First-principles data

r²SCAN on r²SCAN+rVV10 geometries gives a freestanding (110)-oriented nonpolar Pbcn ZrO2 thin film with a thickness of 6 cation layers (indices defined for lattice constants 5.0, 5.6, 5.2 Å, nothing adsorbed, not allowed to lower its symmetry) (remark: not checked against measurements) an E(parent bulk) − E(monoclinic P21/c bulk) of 125.9 meV per cation.